DFT results

| compound | symmetry | theory | bulk modulus B [GPa] |
|---|---|---|---|
| Ti2CuAl9 | P-3m1 | GGA-PBEsol | 108 |
| MgAgAsO4 | Cmcm | PET-OMat-S (machine-learned potential) | 94 |
| Mg3ZnO | Pm-3m | GGA-PBEsol | 72 |
| Hf4Sn2Bi5Sb | Fmm2 | MACE-MPA-0 (machine-learned potential) | 84 |